DFT results

Sn2Te (P6_3/mmc); HSE06; mean density of states in a window of roughly ±0.2 eV centred on E_F 0.275 states/eV per atom
RbKAuBi (Ama2); LDA; cell volume per atom 34 Å3/atom
NbTaTi2C4 (P2/m); r2SCAN; λ_e-ph 0.566; electronic mean free path at T = 300 K 5.727 nm
SnHf2SiO8 (C2/m); PBEsol; cell volume per atom 11 Å3/atom
B1 InN, -3% [110] uniaxial strain; r2SCAN+SOC; E(ε) − E(0) 10.98 meV/atom; longitudinal stress in uniaxial tension (+) or compression (−) -9.522 GPa
ZnInMgSr (R3m), lattice parameters set to SrMgAgZn values; AM05; mean density of states in a window of roughly ±0.2 eV centred on E_F 0.608 states/eV per atom; mean Fermi speed 4.925 10⁵ m/s
Al4N2PAs (I-42m); SevenNet-l3i5 (machine-learned potential); cell volume per atom 15 Å3/atom
Cu2RuTa (I4/mmm); PBEsol; electron-phonon resistivity at 300 K 17 μΩ-cm
Sr3CaS2O2 (P4/mmm); rSCAN (remark: doubtful: the cell and its end members may not have kept one structure); formation energy referenced to the Pm-3m phases of Sr3CaO4 and Sr3CaS4 282.4 meV/atom
AgCuO (Cmcm); r2SCAN+D4; cell volume per atom 13 Å3/atom
Ga2S2Se (I4_1md); HSE06; enthalpy of formation -0.8 eV/atom
InB4PSb4 (I-4); BEEF-vdW; cell volume per atom 20 Å3/atom
SnGe4C (I-4m2), 1 GPa; WC; cell volume per atom 20 Å3/atom
ZrAg2KCsS4 (P2); MACE-MPA-0 (machine-learned potential); enthalpy of formation -1.0 eV/atom
CoTi4P (I422); r2SCAN+SOC; cell volume per atom 15 Å3/atom
Al2Cu2S3O (Pm); LDA+U (remark: doubtful); reciprocal of the direction-averaged inverse hole effective mass 0.655 mₑ
CaScTaCu2 (I-4m2); PBEsol (remark: doubtful: two programs disagree under PBEsol); ρλ along the c-axis 20.97 10⁻¹⁶ Ω m²
ZrTaFeAl3 (R3m); PET-OMat-S (machine-learned potential); G_VRH 77.71 GPa; E_VRH 195.4 GPa; elastic stiffness constant C11 230.3 GPa; elastic stiffness constant C12 86.12 GPa; elastic stiffness constant C13 86.47 GPa; elastic stiffness constant C33 228.1 GPa
Ag2Al (P-62m); HISS (remark: doubtful: differences from other cells or methods may come from unequal k-meshes, smearings or other settings); mean density of states in a window of roughly ±0.2 eV centred on E_F 0.230 states/eV per atom
ScSbSe (P4/nmm); LDA; mean density of states in a window of roughly ±0.2 eV centred on E_F 0.382 states/eV per atom; G_VRH 43.57 GPa; E_VRH 107.5 GPa; elastic stiffness constant C11 148.4 GPa; elastic stiffness constant C12 53.95 GPa; elastic stiffness constant C13 20.96 GPa
AuAg3Se2 (R32), -2% [11-20] uniaxial strain; PBEsol; mean density of states in a window of roughly ±0.2 eV centred on E_F 0.068 states/eV per atom; E(ε) − E(0) 0.607 meV/atom; longitudinal stress in uniaxial tension (+) or compression (−) -0.442 GPa
RuY2LiO6 (P2_1/c); HSE06 (remark: not the ground state); average of the 8 shortest interatomic distances from the Y site 2.414 Å
TaWSe3S (Pm), -0.75% biaxial strain in the (001) plane; HSE06+D3(BJ); avg. in-plane stress (+ = tension) -2.143 GPa
Ca2SrI6 (P-6); r2SCAN; effective mass of electrons 0.52 mₑ
MgGeAsP (I2_12_12_1); r2SCAN+D3(BJ) (remark: doubtful: it includes the strain energy of another functional's geometry); enthalpy of formation -0.4 eV/atom
Ti3Ta6Mo2W (Immm); PET-OMAD-S (machine-learned potential); G_VRH 43.15 GPa; E_VRH 119.1 GPa; maximum phonon frequency at Γ (simulation cell) 224.5 cm-1; formation energy referenced to the Immm phases of TiTa2Mo and TiTa2W 0.905 meV/atom; Poisson's ratio ν_H in the Hill approximation 0.381; speed of sound (longitudinal, polycrystalline) 4.106 km s⁻¹
AuAgPt8 (P2/m); BEEF-vdW; cell volume per atom 16 Å3/atom
ZrCr2 (Fd-3m), on the lattice of NbCr2; LAK; mean density of states in a window of roughly ±0.2 eV centred on E_F 0.572 states/eV per atom; largest atomic spin magnetic moment 0.000 μ_B
TiFe3Al2 (P4/mmm); HSE06; total magnetic moment per atom 0.4 μB per atom
VSrF6 (R-3m), (11-20)-plane biaxial strain: -1%; PBEsol+U; total magnetic moment per atom 0.1 μB per atom
BaMnRhP2 (I-4m2); MS-B86bl; mean density of states in a window of roughly ±0.2 eV centred on E_F 0.541 states/eV per atom
NaLiNb2O4 (P-3m1), 1 + 1 superlattice; PBEsol0; calculated VBM–CBM gap 3.0 eV